[GGA-PBEsol] Cu1 Zr8 [I4/mmm]: calculated band gap = 0.00 eV
[HISS] Sc2 Se1 Te1 [R-3m], (10-10)-oriented surface, t_film = 11.4 Å: calculated band gap = 0.00 eV